DFT results

Q: What does r2SCAN give for the (010) surface of Hf2RuSi2 (space group C2/m) (4.0 Å film)?
A: The E_vac − EF is 4.4 eV.